{"formula": "InBO2", "sg": "R3", "xc": "r²SCAN", "ΔEf [eV/atom]": -1.89}